DFT results

We ran DFT (LDA) on Sb substituting for Se (site 5 of 7) in TiPt4S3Se7 in Cm (7.14% Sb) and found that its electronic DOS in a window of about ±0.4 eV centered on the Fermi energy is 0.211 states/eV per atom.
When an Al-on-Sn substitution (site 2 of 3) in IrLa2Ni3Sn4 in No. 21 (1 out of 12) is calculated with PET-OMAD-S (machine-learned potential), the substitution energy is 0.00 eV.
We ran PET-OMat-S (machine-learned potential) on Fe2Pb2SnV in No. 38 and found that its mean atomic volume is 19.8 Å^3/atom.
When tetragonal tungstia in No. 129 is calculated with DFT (r2SCAN), the a is 5.327 angstrom and the unit-cell parameter c is 3.951 angstrom. When it is measured, a = 5.25, c = 3.915 Å (α (tetragonal), phase stable 720 to 900 C).
We ran hybrid DFT (HSE06) on the GeMg4Rh2Sn(11-20) surface in No. 187 (thickness t = 4.4 Å) and found that its electronic DOS in a window of about ±0.2 eV centered on the Fermi energy is 0.645 states/eV per atom.
When a neutral In vacancy (site 3 of 8) in In8SSe4Te3 in No. 156 (supercell of 48 atoms) is calculated with HSE06+D3(BJ) (remark: doubtful), the M_tot per cell is 1 μB.
We ran HSE12s on the Au6ScZr2(100) surface in No. 12 (thickness t = 8.6 Å) and found that its electronic DOS in a window of about ±0.2 eV centered on the Fermi energy is 0.446 states/eV per atom.
We ran DFT (r2SCAN) on ordered CdS0.2Te0.8 in No. 160 and found that its a is 4.544 angstrom, its unit-cell parameter c is 55.66 angstrom, its ρ is 5.529 g cm⁻³, its average nearest-neighbor distance is 2.749 angstrom and its shortest interatomic distance is 2.548 angstrom.